{"formula": "Pb₄SiC₃", "sg": "P3m1, no. 156", "xc": "DFT-LDA", "atomic volume [Å3/atom]": 19.0}
{"formula": "AsPTe3", "sg": "C2/m", "xc": "PET-OMAD-S+D3(BJ) (machine-learned potential)", "ΔE_f [eV/atom]": 0.04}
{"formula": "WPCl", "sg": "P-6m2", "xc": "PBE+D3(BJ)", "atomic volume [Å3/atom]": 16.9}
{"formula": "Ti₄V₃Mn₅", "sg": "Amm2, no. 38", "xc": "DFT (PBE)", "atomic volume [Å3/atom]": 13.4}